formula & functional & remark & bond dissociation enthalpy at 298 K [kJ/mol] & reaction entropy at 298 K and 1 bar [J/(mol K)] \\
\hline
gas-phase reaction AlH2(NEt2) → AlH2 + NEt2 & PBE0-D3(BJ) & not checked against measurements & 371.0 & 175 \\